Simulation summary

- rhombohedral Ga3ZnCo4(11-20) surface (R-3m, no. 166), 6.0 Å thick film: PBEsol E_vac − EF 4.9 eV
- rhombohedral GaHf2N(11-20) surface (R3m, no. 160), 9.5 Å thick film: PBEsol E_vac − EF 3.4 eV
- orthorhombic GaRhY(010) surface (Pnma, no. 62), 6.4 Å thick film: HISS E_vac − EF 3.5 eV
- tetragonal Ta4HfSi3(101) surface (I4/mcm, no. 140), 11.3 Å thick film: HSE06 E_vac − EF 4.1 eV
- Sc2Se, (100) film, about 7 Å thick, with In for the outermost Sc: r2SCAN E_vac − EF 4.4 eV
- orthorhombic PtTe5(100) surface (Cmmm, no. 65), 4.1 Å thick film: PBEsol (remark: doubtful) E_vac − EF 4.7 eV
- tetragonal MoWTa6(100) surface (I4/mmm, no. 139), 4.6 Å thick film: HSE06 E_vac − EF 4.7 eV
- orthorhombic SnGa2ZnSr(100) surface (Imm2, no. 44), 8.9 Å thick film: HSE06 E_vac − EF 3.9 eV
- tetragonal Al5Ni2Pt2Rh(110) surface (P4/mmm, no. 123), 8.3 Å thick film: r2SCAN E_vac − EF 4.9 eV
- cubic AlCuRh2(110) surface (Fm-3m, no. 225), 10.4 Å thick film: r2SCAN+D3(BJ) E_vac − EF 4.9 eV
- Sr5Ca2 (C2/m), (110) surface, 10.6 Å film: MGGAC E_vac − EF 2.7 eV
- monoclinic WTaS3Se (Pm, no. 6), nanosheet, 2-layer stack: rev-vdW-DF2 (remark: doubtful) E_vac − EF 5.7 eV